Computed values

Calculations on tungsten on the strontium site (W_Sr) in Ba₂SrWO₆ (#12) with r2SCAN with HSE06 band edges (remark: further charges may be stable) yield an emission width at 300 K (electron capture at charge +5) of 0.39 eV.

With r2SCAN with HSE06 band edges, we obtain for magnesium at the aluminum position (Mg_Al) in CaAl₂O₄-II (4e Wyckoff site, (x, y, z) = (0.3, 0.1, 0.89)) an emission width at 300 K (electron capture at charge 0) of 0.83 eV.